When Ti$_4$AuC$_2$As (P$\bar{6}$m2, hexagonal) is calculated with r²SCAN, the mean atomic volume is 13.6 Å³ per atom.

When $\mathrm{Ar_{i}}^{×}$ in SrNiTeO$_6$ (P312, trigonal) (27-atom cell) is calculated with HSE, the calculated widest DOS gap near the Fermi level E$_F$ is 2.526 eV and the calculated energy gap between occupied and unoccupied states is 2.526 eV.

We ran MGGAC on the (100) surface of VPt3 (P21/m) (9.4 Å film) and found that its D(E) averaged from about 0.2 eV below to about 0.2 eV above E$_F$ is 0.819 states/eV per atom.

When $\mathrm{Pt_{Ir}}$ in YTiNbIr$_2$ (I$\bar{4}$m2, tetragonal) (1 in 10) is calculated with HSE (remark: doubtful: it includes the strain energy of another functional's geometry), the energy of substitution is -0.08 eV.

We ran r²SCAN on the Sc$_3$PdAg$_2$(110) surface (P4/mmm, tetragonal) (9.4 Å film) and found that its surface energy per unit area is 1.26 J/m².

When CaRuNiSi$_2$ (I$\bar{4}$m2, tetragonal) is calculated with r²SCAN, the ΔE$_f$ is -0.73 eV per atom.

We ran r²SCAN on Rh6Al2B (Fm-3m) and found that its a-axis length is 7.805 Å.

We ran LDA on the Pb$_3$Sn$_2$S$_4$Se(110) surface (I4mm, tetragonal) (11.7 Å film) and found that its VBM depth below vacuum is 4.30 eV.

We ran GGA-PBEsol on $\mathrm{Sr_{i}}^{×}$ in Sr$_2$PtNi$_3$Ge$_4$ (P$\bar{4}$m2, tetragonal) (30-atom cell, from the pure elements) (remark: doubtful) and found that its energy of formation is 3.72 eV.

When a (100) film of MgBiS2Br (about 13 Å thick (on the ordered crystal's own axes), with La for the outermost Bi) is calculated with HISS, the VBM depth below vacuum is 4.26 eV.

We ran HSE on the (110) surface of Ca4Mg (P-421c) (5.0 Å film) and found that its vacuum work function is 2.69 eV.

When Zr2Pt2Ga (C2/c) is calculated with GGA-PBEsol, the mean atomic volume is 17.6 Å³ per atom.